crystal; space group; case; method; remark; isotropic ⁸⁷Sr hyperfine coupling a [MHz]; axial ⁸⁷Sr hyperfine coupling b (A∥ = a + 2b) [MHz]
monoclinic HfO2; P21/c, #14; nearest-neighbor Sn_Hf–Sr_Hf pair, charge -1, spin 1/2, about C1 symmetry, nucleus: Sr with 7 O at 2.27 to 2.52 Å, part of the defect, 4.45 Å from the atom with the most spin; PBEsol on HSE06 geometries; "this charge is never the stable one; the isotropic part lacks core polarization"; -11.0; -3.90